Calculations on a 2D sheet of Pb2SSe with HSE06 (remark: doubtful) yield an electron affinity (EA) of 2.79 eV.

Calculations on a 2D sheet of Al2BN3 with PBEsol yield an electron affinity (EA) of 2.09 eV.

Calculations on a sheet of In4Te2SeS with LDA (remark: doubtful) yield an electron affinity (EA) of 4.66 eV.

With r2SCAN, we obtain for a 2D sheet of GeBi2Te4 (isotropic in-plane strain of +1.6%) (remark: doubtful) an electron affinity (EA) of 5.09 eV.

Calculations on a sheet of RuNiCl6 with PBE yield an electron affinity (EA) of 5.83 eV.

With revPBE, we obtain for a sheet of BiSb5Te9 (+2% uniaxial strain in its plane, at right angles to a shortest lattice vector, other dimensions held) an electron affinity (EA) of 4.44 eV.

Calculations on a 2D sheet of Al2SeS (isotropic in-plane strain of +6%) with HSE06 yield an electron affinity (EA) of 3.82 eV.

Calculations on a sheet of SnSb2Te4 with r2SCAN yield an electron affinity (EA) of 4.24 eV.

With LDA, we obtain for a 2D sheet of CrI3 an electron affinity (EA) of 4.62 eV.

With PBE, we obtain for a 2D sheet of W2SSe3 (remark: doubtful) an electron affinity (EA) of 3.47 eV.

Calculations on a sheet of SnPtSe4 with PBEsol yield an electron affinity (EA) of 4.64 eV.

Calculations on a sheet of GaTe with PBE yield an electron affinity (EA) of 3.89 eV.

Calculations on a sheet of WMoS4 (-0.5% biaxial strain in its plane) with PBEsol yield an electron affinity (EA) of 4.09 eV.

Calculations on a sheet of WMoSe4 (on the lattice of WMoS4) with HSE06@PBE yield an electron affinity (EA) of 3.31 eV.

With AM05, we obtain for a 2D sheet of LiAlI4 (in the LiFeI4 lattice) an electron affinity (EA) of 3.99 eV.

Calculations on a 2D sheet of MgNiCl4 with PBEsol yield an electron affinity (EA) of 5.58 eV.